Simulation summary

Calculations on the initial uptake of MoO2Cl2 after the inhibitor (dimethylamino)trimethylsilane (100 Pa; a full layer wherever it stays) on bare Mo(110) versus bare amorphous HfO2 (under 10 Pa of precursor) with transition-state theory on r²SCAN+rVV10 (no better than guessing on published processes) (remark: this method missed its lab check on sticking probabilities; first steps on ideal surfaces, not a film's selectivity; one patch of a glass that a learned potential made; this approach missed its lab check on selectivity; uptake on Mo(110) may be too high; uptake on bare HfO2 is rough) yield a log10 of the uptake rate on Mo(110) over that on bare HfO2 (550 °C) of 0.0.